First-principles data

The (Ga_Zr–C_O) defect complex in monoclinic ZrO2 (P21/c, no. 14) was studied in r2SCAN meta-GGA (remark: the host may rearrange around C_O–Ga_Zr(+5); C_O–Ga_Zr(+5) may not be converged), where its (5+/3+) charge transition level above the VBM equals 1.35 eV.
Interstitial Lu in M-type LuTaO4 (C2/c) was studied in r2SCAN with HSE06 band edges, where its 0–0 transition energy for hole capture starting from charge state +2 equals 3.80 eV, its relaxation energy E_rel (hole capture, initial charge +2) equals 0.62 eV, its avg. phonon energy (h⁺ capture at q = +2) equals 60 meV, its crossing-point barrier for nonradiative multiphonon hole capture by the center in charge state +2 equals 4.06 eV, its emission peak energy for radiative hole capture in charge state +2 equals 3.18 eV and its emission FWHM at room temperature for hole capture in charge state +2 equals 0.50 eV.
Within r2SCAN meta-GGA, the (100) surface of monoclinic Pd3Te4 (palladium telluride) (C2/m, no. 12) (Pd termination above Te) is found to have an outward displacement of the outermost Pd atoms relative to the slab centre of -2.59 Å.
The (01-18) surface of rhombohedral MgCdTe2 (magnesium cadmium telluride) (R3m, no. 160) (MgCdTe2 termination above MgCdTe2, from the bulk band edges) was studied in r2SCAN+rVV10, where its E_vac − E_VBM equals 5.8 eV.